[MS1] montroydite (mercury(II) oxide) (space group Pnma, No. 62), -2.4% uniaxial strain along [010]: mean electron mass = 1.17 m_e
[TASK] Al5P2As3 (space group Imm2) (remark: doubtful): mean electron mass = 0.31 m_e
[PBEsol] Ag₂InSn₄ (space group C2/m, No. 12), on the lattice of PdAg2Sn4: bulk modulus = 107 GPa
[RPA@r²SCAN] Hf2VSn (space group P4/mmm): energy of formation = -0.19 eV/atom
[PBEsol] Al3BAs3Sb (space group Amm2): energy of formation = -0.14 eV/atom
[HSE03] CInMoTi (space group P6₃mc, No. 186): volume = 14.5 Å³/atom
[PBEsol] BeSe₅Zn₄ (space group I4̄, No. 82): volume = 21.2 Å³/atom
[PBEsol] GeHf₂O₈Si (space group I4̄, No. 82), +1.5% biaxial strain in the (001) plane, other dimensions held (remark: doubtful): hole mass (harmonic mean over directions) = 1.474 m_e
[PBEsol] CuHgLiSnTe₄ (space group I4̄, No. 82): volume = 30.7 Å³/atom
[r2SCAN] Mn₅W₄ (space group P3̄m1, No. 164) (remark: doubtful: it includes the strain energy of another functional's geometry): energy of formation = 0.30 eV/atom
[PBEsol] NdTeF (space group P4/nmm): density of states within about 0.2 eV of the Fermi level = 2.744 states/eV per atom, spin polarisation near the Fermi level = 94.39 %, largest spin moment on one atom = 3.007 μB
[SevenNet-l3i5 (machine-learned potential)] Fe7Ge (space group Fm-3m): shear modulus (Hill average) = 29.77 GPa, Young's modulus (Hill average) = 84.13 GPa, elastic constant C11 = 166.8 GPa, elastic constant C12 = 158.5 GPa, elastic constant C44 = 80.38 GPa, Poisson's ratio (Hill average) = 0.413
[r2SCAN] Ag₅F₄H (space group R3̄m, No. 166): volume = 13.4 Å³/atom
[revTPSS] AsC₂Hf₄S (space group P6̄m2, No. 187): energy of formation = -1.31 eV/atom
[LAK] Ga3N2As (space group R3): calculated band gap = 0.23 eV
[BEEF-vdW] Ni₃OsPt₄ (space group I4/mmm, No. 139): net moment = 0.33 μB/atom